Crystal & Space group & System & Theory & Result \\
\hline
pyrite CoS$_{2}$ & - & neutral sulfur monovacancy, 24 atoms per supercell & PBEsol & density of states N(E) averaged over approximately E$_{F}$ ± 0.4 eV 0.686 states/eV per atom; spin polarization near the Fermi level 3.51 %; cell spin magnetic moment 0.916 μB; maximum atom-resolved spin moment 0.205 μB \\
SrMg$_{2}$Au$_{4}$Al & No. 166 & neutral aluminum self-interstitial, 32 atoms per supercell & r2SCAN & maximum change in position of a host atom 0.577 Å \\